Within TASK on r2SCAN geometries, 4H-SiC (P63mc) with O on 6.25% of the C sites (3.0×10²¹ cm⁻³) (periodic array of neutral dopants, site beside 4 Si (hexagonal), at the undoped r2SCAN lattice, site symmetry m, no spin-orbit coupling) (remark: not checked against measurements; the structure may be peculiar to so small a cell; another form is close in energy, and other methods may prefer it; the conduction band edge is ill-defined) is found to have a shift with doping of the lowest-lying state of the split conduction band minimum (CBM) of -2.801 eV, a spectral weight (split conduction band edge, lowest level) of 9 %, a ΔE of the second-lowest split CBM level (doped minus undoped) of -0.164 eV, a spectral weight of the first excited sublevel of the split conduction band minimum (CBM) of 19 %, a 3rd-lowest CBM sublevel shift (doped minus undoped) of 0.134 eV and a spectral weight of the third-lowest split conduction-band-edge level of 47 %.
InN (space group P63mc) with 2.78% C occupancy of the In sites (8.9×10²⁰ C atoms per cm³) (periodic neutral doping, host r2SCAN lattice, single mirror plane at the site, without spin-orbit coupling) was studied in TASK on r2SCAN geometries (remark: not checked against measurements; the conduction band edge is ill-defined), where its shift with doping of the lowest-lying state of the split conduction band minimum (CBM) equals -0.302 eV, its spectral weight (split conduction band edge, lowest level) equals 25 %, its ΔE of the second-lowest split CBM level (doped minus undoped) equals -0.061 eV and its spectral weight of the first excited sublevel of the split conduction band minimum (CBM) equals 67 %.